Q: What does HISS give for interstitial C near the interface of SiO2 on 4H-SiC(1-100) (1.2 Å into the amorphous SiO2 from interface 2, bonded to 1 C + 3 Si at charge +2, bonded to 4 Si at charge -2) (remark: one site in one model; includes a wider rearrangement of the stack; the defect moves or rebonds away from this site; not converged with the cell's size; the same calculation in HSE06 missed its lab check)?
A: The effective Hubbard correlation energy U of the defect at charge 0 is 0.28 eV and the effective Hubbard correlation energy U of the defect at charge -1 is 1.75 eV.

Q: What does TASK give for interstitial H near the Si(001)/HfSiO4 interface (d = 3.7 Å into Si from interface 1, upper HfSiO4/Si(001) face, 2-fold Si coordination for q = +1, 1-fold for q = -1) (remark: one site in one model; its depth differs with its charge; the same calculation in HSE06 missed its lab check)?
A: The effective Hubbard correlation energy U of the defect at charge 0 is -0.73 eV.

Q: What does HSE06 give for near-interface V_N, Si3N4 on the polar faces of GaN (N-face (000-1) GaN/a-Si3N4 interface 2, site 1.8 Å into the Si3N4, bonded to 3 Si) (remark: one site in one model; this method missed its lab check)?
A: The effective Hubbard correlation energy U of the defect at charge +2 is 0.58 eV, the effective Hubbard correlation energy U of the defect at charge +1 is 1.43 eV and the effective Hubbard correlation energy U of the defect at charge 0 is -1.34 eV.

Task: estimate the TASK result for V_Ga near the interface of pseudomorphic Al0.25Ga0.75N on GaN(0001) (d = 1.0 Å into Al0.25Ga0.75N from interface 2, (000-1) N-face of GaN abutting Al0.25Ga0.75N, NN: 4 N) (remark: one site in one model; the defect moves or rebonds away from this site; a broken-symmetry spin state; the same calculation in HSE06 missed its lab check).
Answer: effective Hubbard correlation energy U of the defect at charge +1 0.38 eV